the gas-phase ReF$_6$···Al(CH$_3$)$_3$ adduct formed prior to ligand exchange to Re(CH$_3$)F$_5$ and Al(CH$_3$)$_2$F (doublet) was studied in r2SCAN-D4//ωB97X-D3(BJ) (remark: not checked against measurements; strong spin-orbit coupling is left out), where its enthalpy at 298 K relative to the separated reactants equals -34.9 kJ/mol.